Calculated properties

We ran TM on GeGaBiSe (P3m1, no. 156) (remark: doubtful: it includes the strain energy of another functional's geometry) and found that its formation energy is -0.14 eV/atom.

We ran PBEsol on Au₃Pd₃Mo₂ (Pmmm, no. 47) (m/n superlattice, m = 1, n = 1) and found that its average volume per atom is 15.4 A^3/atom.

We ran PET-OMat-S (machine-learned potential) on WLi₂S₃ (R-3c, no. 167) and found that its c44 is 67.48 GPa, its ω_max(Γ) of the simulation cell is 435.7 1/cm, its polycrystalline Poisson's ratio ν (Hill average) is 0.214, its speed of sound (longitudinal, polycrystalline) is 5.433 km s⁻¹, its shear sound speed (polycrystalline) is 3.278 km s⁻¹ and its elastic Debye temperature θD is 434.4 K.

We ran PBEsol on CdSe (P6₃/mmc, no. 194) and found that its electronic DOS in a window of about ±0.4 eV centered on the Fermi energy is 0.134 states/eV per atom.

When Cd3Zn3SeSTe4 (Pm) (1 + 1 superlattice) is calculated with PET-MAD-S 1.6 (machine-learned potential), the Hill shear modulus is 18.73 GPa, the Young's modulus (Voigt–Reuss–Hill average) is 49.41 GPa, the ω_max(Γ) of the simulation cell is 263.4 1/cm, the polycrystalline Poisson's ratio ν (Hill average) is 0.319, the speed of sound (longitudinal, polycrystalline) is 3.575 km s⁻¹ and the shear sound speed (polycrystalline) is 1.843 km s⁻¹.

We ran PBEsol on SnPbCdZnK₂Rb₂ (Cm, no. 8) (m/n superlattice, m = 2, n = 2) and found that its formation energy is -0.15 eV/atom.

When SnGeSi6 (I-4) (1 + 1 superlattice) is calculated with PET-MAD-S 1.6 (machine-learned potential), the average volume per atom is 22.1 A^3/atom.

We ran RPA@r2SCAN on SrC₂ (C2/m, no. 12) and found that its formation energy is -0.23 eV/atom. When SrC2 (I4/mmm) is measured, the formation enthalpy is -18 kcal/mol (298 K).

We ran PBEsol+DMFT on W₆CrV (Pmmn, no. 59) (m/n superlattice, m = 2, n = 2) and found that its largest local d moment surviving at long times in the paramagnet is 0.144 μ_B, its instantaneous d-shell moment (maximum over sites) is 1.875 μ_B and its m*/m_band is 1.090.

When ordered Zr₀.₅Ti₀.₅Al₃ (I4mm, no. 107) (m/n superlattice, m = 1, n = 1) is calculated with LDA, the calculated VBM–CBM gap is 0.00 eV.

We ran HSE06 on Mo₄C₃ (R-3m, no. 166) and found that its average volume per atom is 11.2 A^3/atom.

We ran HSEsol on PtNiLa₂Ge₄ (C2/m, no. 12) (m/n superlattice, m = 2, n = 2) and found that its calculated VBM–CBM gap is 0.00 eV.

We ran LDA on Au₅Ag₅Pt₂ (Pmmm, no. 47) (m/n superlattice, m = 1, n = 1) and found that its electronic DOS in a window of about ±0.4 eV centered on the Fermi energy is 0.389 states/eV per atom.

We ran PET-OMAD-S (machine-learned potential) on Cu₃MgBa₂Sb₄ (P-4m2, no. 115) and found that its average volume per atom is 24.0 A^3/atom.

We ran PBEsol on PbSnW₆ (F4₁32, no. 210) (m/n superlattice, m = 2, n = 2) and found that its average volume per atom is 16.7 A^3/atom.

We ran LDA on RhCuCo₄Ti₂ (P4/mmm, no. 123) (m/n superlattice, m = 2, n = 2) and found that its electronic DOS in a window of about ±0.4 eV centered on the Fermi energy is 1.081 states/eV per atom, its spin polarisation in the vicinity of the Fermi level is -10.70 % and its maximum local spin moment is 0.397 μ_B.

We ran r²SCAN on PtIrCaSiGe (P2₁/m, no. 11) (m/n superlattice, m = 2, n = 2) and found that its formation energy is -0.91 eV/atom.

We ran HISS+SOC on CuSF (C2/m, no. 12) and found that its electronic DOS in a window of about ±0.4 eV centered on the Fermi energy is 0.268 states/eV per atom.

When BaCaAg4Ge4 (P4/nmm) (2 + 2 superlattice) is calculated with MGGAC (remark: doubtful: the k-mesh, or the interpolation on it, may be too coarse), the electronic DOS in a window of about ±0.4 eV centered on the Fermi energy is 0.319 states/eV per atom.

We ran HSE06 on Ta₂YLaO₈ (Cm, no. 8) (m/n superlattice, m = 1, n = 1) and found that its theoretical density is 7.396 g/cc, its ⟨dNN⟩ is 2.005 angstrom, its lattice parameter a is 14.98 angstrom, its b lattice parameter is 3.899 angstrom, its c-axis lattice parameter is 5.519 angstrom and its lattice parameter β (conventional cell) is 91.06 degrees.

When Ni₂CoFe (Pmm2, no. 25) is calculated with PBEsol, the magnetization M is 1.36 μ_B/atom.

We ran HSE06+D3 on SiGeS4 (P21) and found that its lattice parameter a is 5.947 angstrom, its b lattice parameter is 8.026 angstrom, its c-axis lattice parameter is 6.394 angstrom, its theoretical density is 2.559 g/cc, its ⟨dNN⟩ is 2.140 angstrom and its lattice parameter β (conventional cell) is 103.2 degrees.

We ran r2SCAN+D3(BJ) on Lu2H2ClI3 (P3m1) and found that its average volume per atom is 23.6 A^3/atom.

When Ba₂CPNIBr (Pm, no. 6) (m/n superlattice, m = 2, n = 2) is calculated with evGW0@r2SCAN, the median optical transition energy E_med is 8.747 eV.